Simulation summary

## amorphous phase of InGaZnO4 (270 K/ps quench), O atom (bonded to 2 In and 1 Ga; 3.27 Å from the defect) at interstitial H (charge +1; as a hydroxyl; nearest metals Ga at 2.4 Å, Ga at 2.6 Å, In at 2.7 Å, In at 2.8 Å and Ga at 2.9 Å)
r2SCAN results
remark: such values missed their lab check; a learned potential made the glass
C_Q (e²qQ/h) of ¹⁷O: 5.72 MHz
quadrupolar asymmetry: 0.86